With DFT (PBEsol), we obtain for L11 CuNi [R-3m] a Fermi velocity averaged over the Fermi surface of 3.334 10⁵ m/s.
With rigid-ion Morse (force field), we obtain for SnTiBa<sub>2</sub>O<sub>6</sub> [P4/mmm] (under an applied pressure of 4 GPa) an average volume per atom of 13.1 Å3/atom.
With PET-OMAD-S (machine-learned potential), we obtain for ordered Sn<sub>0.25</sub>Si<sub>0.25</sub>Ge<sub>0.5</sub> [P-4m2] an elastic stiffness c44 of 35.88 GPa.
With DFT (r2SCAN), we obtain for ordered Cd<sub>0.5</sub>Zn<sub>0.5</sub>Se [P3m1] (under an applied pressure of 2 GPa) (remark: without LO-TO splitting) a maximum zone-center phonon frequency (no LO-TO splitting) of 220 1/cm.
Calculations on MnAg<sub>2</sub>Ge<sub>2</sub>O<sub>6</sub> [Fdd2] with DFT (r2SCAN) yield a total magnetic moment per atom of 0.45 μ_B/atom.
Calculations on Mg2Zn4S5Se [P3m1] with PET-OMat-S (machine-learned potential) yield a bulk modulus B<sub>0</sub> of 60 GPa.
Calculations on Sn<sub>2</sub>Ag<sub>3</sub>Ni<sub>3</sub> [P4mm] ([110]–[001] shear strain: +3%) with DFT (PBEsol) yield a DOS near E<sub>F</sub> (about ±0.2 eV) of 0.582 states/eV per atom, an E<sub>strain</sub> of 2.208 meV/atom and a shear stress τ of 1.493 GPa.
Calculations on GaInSc<sub>2</sub>O<sub>6</sub> [Cm] ([010] axis strained uniaxially by -1.5%) with MACE-MPA-0 (machine-learned potential) yield an E<sub>strain</sub> of 1.208 meV/atom and a stress along the uniaxial loading direction (positive for tension) of -2.105 GPa.
Calculations on Sn<sub>2</sub>Ce<sub>3</sub>Ca<sub>3</sub> [Pmmm] with PET-OMat-S (machine-learned potential) yield an average volume per atom of 29.8 Å3/atom.
With rev-vdW-DF2, we obtain for Pb<sub>4</sub>C<sub>3</sub>Ge [P3m1] a mass density of 8.886 g/cm^3, an avg. NN distance r<sub>NN</sub> of 2.371 Å, a lattice constant a of 3.889 Å, a unit-cell edge length c of 13.38 Å and an average Pb-site bond length (first coordination sphere) of 2.347 Å.
With SevenNet-0 (machine-learned potential), we obtain for SnPb<sub>6</sub>Se<sub>7</sub> [R-3] a bulk modulus B<sub>0</sub> of 42 GPa.
Calculations on ordered CdSe<sub>0.2</sub>Te<sub>0.8</sub> [R3m] with DFT (r2SCAN) yield a mass density of 5.632 g/cm^3, an avg. NN distance r<sub>NN</sub> of 2.783 Å, a lattice constant a of 4.581 Å, a unit-cell edge length c of 56.04 Å and an average distance from the Cd site to its 4 nearest neighbors of 2.805 Å.
With DFT (PBE), we obtain for TaSbSe5 [I4mm] a DOS near E<sub>F</sub> (about ±0.2 eV) of 0.449 states/eV per atom.
Calculations on a sheet of GeIn2S2Te2 (on the lattice of GeBi2S2Te2) with rSCAN (remark: doubtful) yield a work function of 5.53 eV.
Calculations on GaHg<sub>2</sub>Ni<sub>3</sub> [P4/mmm] with SCAN yield a DOS near E<sub>F</sub> (about ±0.2 eV) of 0.552 states/eV per atom.
As measured, unstrained SiC (8H, P63mc) has a band gap of 2.86 eV (indirect, exciton gap). Calculations on 8H-silicon carbide (uniaxial ε_[11-20] = +1.5%, ε<sub>⊥</sub> = 0) with optB88-vdW yield a theoretical band gap E<sub>g</sub> of 1.82 eV.